SCAN+rVV10 predicts that the (100) facet of Al₄As₄GaSb [I4̄m2, #119] (d_slab = 4.1 Å) has a calculated minimum vertical band gap of 1.578 eV.
GGA-PBEsol predicts that Cd₅S₂Se₃ [Cm, #8] has a volume per atom of 26.8 Å^3/atom.
r2SCAN+SOC predicts that the C_{N}× defect (site 4 of 5) in CHf₅N₅Ti [Pm, #6] (supercell size: 24 atoms) has a density of states N(E) averaged over approximately E_F ± 0.4 eV of 0.283 states/eV per atom.
GGA-PBEsol gives the Fe_{Cu} defect in wurtz-stannite Cu₂S₄SiZn (1 out of 8) a calculated largest gap near E_F of 0.437 eV and a calculated energy gap between occupied and unoccupied states of 0.437 eV. Measurements on undoped Cu2S4SiZn (orthorhombic wurtz-stannite, Pmn21) find an optical gap of 3.25 eV (optical band edge).
vdW-DF3-opt2 gives BrNb₆Pd₃S₁₇ [Cm, #8] a density of states N(E) averaged over approximately E_F ± 0.4 eV of 0.189 states/eV per atom.
HSE predicts that the (112̄0) facet of Ga₄MgYb [P6̄m2, #187] (d_slab = 10.9 Å) (remark: doubtful: it includes the strain energy of another functional's geometry) has a specific surface energy of 0.97 J/m^2.
GGA-PBEsol gives BaAlSnH [P3m1] a calculated minimum vertical band gap of 1.174 eV.
r²SCAN predicts that Ag substituting for Nb in Nb4N5 [I4/m] (1 in 16) has a density of states N(E) averaged over approximately E_F ± 0.4 eV of 0.176 states/eV per atom.
HSEsol predicts that Pd2NiSe4 [Imma] has a density of states N(E) averaged over approximately E_F ± 0.4 eV of 0.382 states/eV per atom.
HSE gives the (110) facet of AlAu₄ [I4/m, #87] (d_slab = 10.2 Å) an electron work function of 5.09 eV.
GGA-PBEsol gives the (101̄0) facet of Au₂InSr [P6₃/mmc, #194] (d_slab = 8.3 Å) a specific surface energy of 0.93 J/m^2.
MACE-MPA-0 (machine-learned potential) gives the Ti_{Ta}× defect (site 1 of 2) in CTaTi [R3m, #160] (24-atom supercell, referenced to the pure elements) a ΔE_f of -0.15 eV.
HSE gives Ag₂AlBa [R3̄m, #166] a density of states N(E) averaged over approximately E_F ± 0.2 eV of 0.475 states/eV per atom and a ⟨v_F⟩ of 6.634 10⁵ m/s.
HISS+SOC predicts that the Nᵢ× defect in CN₃Nb₂V₂ [P3m1, #156] (supercell size: 32 atoms) has a density of states N(E) averaged over approximately E_F ± 0.4 eV of 0.236 states/eV per atom.
GGA-PBEsol gives Ir substituting for Co (site 2 of 3) in Co3NiSi2 [Pmn21] (1 in 12) a ΔE_sub of 0.11 eV.
PET-MAD-S 1.6 (machine-learned potential) gives AuBi [Fddd, #70] a volume per atom of 24.8 Å^3/atom.
HSE predicts that the (100) facet of GeTi₃ [Cmcm, #63] (d_slab = 9.0 Å) (remark: doubtful: it includes the strain energy of another functional's geometry) has a specific surface energy of 2.50 J/m^2.
MACE-MPA-0 (machine-learned potential) gives the (010) facet of Cd₃HgS₃Se [Cm, #8] (d_slab = 6.3 Å) a specific surface energy of 0.26 J/m^2.
HSE predicts that the (110) surface of Pt3AuZn2 [P4/mmm] (8.0 Å film) has an electron work function of 4.99 eV.
r2SCAN+rVV10 gives the (100) facet of Co₃CsO₆ [C2/m, #12] (d_slab = 9.4 Å) (remark: doubtful: it includes the strain energy of another functional's geometry) a specific surface energy of 1.05 J/m^2.
optPBE-vdW gives a neutral Se vacancy (site 2 of 3) in Cd2SSe [Pm] (24-atom cell, from the pure elements) (remark: doubtful: it includes the strain energy of another functional's geometry) a ΔE_f of 2.08 eV.
GGA-PBEsol gives the (100) facet of AuV₈ [I4/mmm, #139] (d_slab = 17.7 Å) (remark: doubtful: a missing or small moment may come from starting with too little spin, or none) an electron work function of 4.06 eV.
PET-OMat-S (machine-learned potential) predicts that the Si_{In} defect in GaInSb₂ [I4̄2d, #122] (1 out of 8) has a ΔE_sub of 1.04 eV.
vdW-DF-C09 predicts that a neutral Nb vacancy in HfNb2TiO8 [C2] (36-atom cell) has a density of states N(E) averaged over approximately E_F ± 0.4 eV of 0.200 states/eV per atom and a maximum atom-resolved spin moment of 0.002 μ_B.
r²SCAN predicts that Al₅Hf₄SnW₂ [Cm, #8] (close dopant pair) has a shortest Sn···Sn pair distance d_min of 2.837 Å.
DFT-LDA gives a 2D sheet of Mo₄Se₁₀W [Cm, #8] (2-layer) a calculated minimum vertical band gap of 1.435 eV. In the lab, bulk Mo0.8W0.2Se2 (alloy, P63/mmc) shows a smallest direct gap of 1.55 eV (single crystal, 300 K, A exciton transition energy, exciton binding not added, piezoreflectance).
GGA-PBEsol predicts that the V_{Pd}× defect (site 1 of 5) in MgPd₁₄Ti [P4/mmm, #123] (supercell size: 32 atoms) has a density of states N(E) averaged over approximately E_F ± 0.4 eV of 1.077 states/eV per atom.
rMS-RPBEl gives the (100) facet of CTiV [I4̄m2, #119] (d_slab = 8.2 Å) (remark: doubtful: it includes the strain energy of another functional's geometry) a specific surface energy of 2.01 J/m^2.
r²SCAN gives the (100) facet of Co₃W [Pmmn, #59] (d_slab = 8.1 Å) a specific surface energy of 2.75 J/m^2.
optB88-vdW gives the La_{Ru}× defect (7-fold site) in La₈Pt₂Ru₃ [P1̄, #2] (supercell size: 26 atoms) a density of states N(E) averaged over approximately E_F ± 0.4 eV of 0.895 states/eV per atom.
DFT-LDA gives Hf5WCu2 [Fmmm] a density of states N(E) averaged over approximately E_F ± 0.4 eV of 0.993 states/eV per atom.
DSH predicts that the Au_{In} defect (site 2 of 2) in gamma-InSe (1 out of 14) (remark: doubtful) has a calculated largest gap near E_F of 1.036 eV. In experiments on undoped InSe (rhombohedral, R3m), the band gap is 1.32 eV (indirect).